Computed values

reduced-density amorphous InGaZnO$_4$ (ρ = 5.53 g cm⁻³), O atom (bonded to 1 Ga and 3 Zn; 3.91 Å from the defect) at interstitial H (charge +1; as a hydroxyl; nearest metals Ga at 2.3 Å, Zn at 2.6 Å, Zn at 2.9 Å, Zn at 3.6 Å and Zn at 3.6 Å)
functional: r²SCAN
remark: such values missed their lab check; a learned potential made the glass; includes a lasting rearrangement of the glass
quadrupole coupling C_Q of ¹⁷O: 1.82 MHz
field-gradient asymmetry η: 0.58